DFT results

When Zn2OS (space group #122) is calculated with r²SCAN, the relative energy of the α-NaFeO2-type form is 317 meV per atom.
When Cd2OTe (space group #122) is calculated with r²SCAN+rVV10, the relative energy of the α-NaFeO2-type form is 211 meV per atom.